{"formula": "amorphous InGaZnO4 of low density (4.75 g/cm³)", "case": "O atom (bonded to 2 Ga and 1 Zn; 3.63 Å from the defect) at interstitial H (charge -1; as a hydroxyl; nearest metals Zn at 2.6 Å, In at 2.7 Å, Ga at 2.7 Å, Zn at 2.8 Å and Ga at 2.9 Å)", "xc": "HSE06 on r2SCAN geometries", "remark": "such values missed their lab check; a learned potential made the glass; metals trap two of the electrons, and in HSE06 such forms are almost never as stable as charge +1; includes a lasting rearrangement of the glass; the sign means little, as η is near 1", "oxygen-17 quadrupolar coupling C_Q [MHz]": 4.53}